Computed values

Crystal	System	Method	Remark	Result
amorphous SiO2 surface bearing 1.4 free OH groups per square nanometer	etch step (*O)SiF3 + HF(g) + NH3(g) → *OH + NH3(g) + SiF4(g) (HF breaking the last Si-O back bond, with NH3 as the proton's relay; once the site has reacted with 2 HF), surface Si with pre-reaction bonds to F of 1.56, 1.57 and 1.58 Å and to O of 1.59 Å, of which the 1.59 Å one breaks, lateral cell area 1.45 nm²	r²SCAN+rVV10	one patch of a glass that a learned potential made; one site of one small amorphous model; the saddle covers only a later part of the step; the surface is metastable, as it has a lower form	zero-point correction to the activation barrier (from the start of the path) -0.14 eV; ZPE correction to the transition-state energy relative to the separated reactants 0.14 eV
H-Ge(100) surface (2×1, 1 H on each dimer atom)	etch step (*Ge)2(*GeH)Ge(OH) + H2O(g) → (*Ge)2Ge(OH)2 + *GeH2 (H2O breaking the Ge-Ge dimer bond), A_cell = 1.28 nm²	r²SCAN+rVV10	-	barrier ZPE correction (referenced to the adsorbed initial state) -0.01 eV; ZPE correction to the transition-state energy relative to the separated reactants 0.06 eV; zero-point energy correction to the adsorption energy prior to reaction 0.08 eV; zero-point term in the energy of reaction, referenced to the separated reactants -0.01 eV